{"compound": "As2Se3 (amorphous)", "system": "reaction As-Se + HF → As-F + H-Se of one molecule with one As-Se bond, site selected as typical, As–Se distance 2.4 Å, first shell of 3 Se for the attacked As and 2 As for the leaving Se, As–Se–As = 100°", "method": "rev-vdW-DF2 on r2SCAN+rVV10 geometries", "remark": "the same calculation in r2SCAN+rVV10 missed its lab check on reaction energies; a learned potential made the glass", "reaction energy ΔE referenced to the isolated molecule and the bare glass, negative if favorable [eV]": 0.43}
{"compound": "beta-Ga2O3", "space_group": "C2/m, no. 12", "system": "Zn_Ga-In_Ga pair, charge state -1, at the Ga site coordinated by 6 O at 1.94–2.07 Å", "method": "r²SCAN", "remark": "such values missed their lab check, which had only other elements", "mean initial-state Ga 2p binding energy shift of 2 atoms at 2.7 Å from the defect centre, relative to the pristine crystal [eV]": -0.52, "initial-state Ga 2p core-level binding energy shift relative to the pristine crystal for an atom 4.0 Å from the defect center [eV]": -0.51, "initial-state Ga 2p core-level binding energy shift relative to the pristine crystal for an atom 4.1 Å from the defect center [eV]": -0.33}
{"compound": "HfSiO4", "space_group": "I41/amd", "system": "Ge on Hf's site, net spin 1 μB at charge -1 and 0 μB at charge -2", "method": "r²SCAN", "remark": "one charge is never the lowest (negative U)", "total mass-weighted distortion ΔQ (-1/-2) [amu^½ Å]": 3.07, "maximum displacement of any atom between the q = -1 and q = -2 geometries [angstrom]": 0.23}
{"compound": "an As dangling bond (backed by two Ga and one Al) with S in place of the As near the interface of Al2O3 on As-terminated GaAs(001)", "system": "1.0 Å into the GaAs from interface 2, the lower As-terminated (001) face of GaAs against Al2O3", "method": "HISS", "remark": "one site in one model; shallow levels aren't counted; the carrier is trapped on other atoms nearby", "thermodynamically stable charge state for EF at the GaAs valence band maximum [e]": 2, "stable charge state for the Fermi level at the GaAs conduction band minimum [e]": 0.00}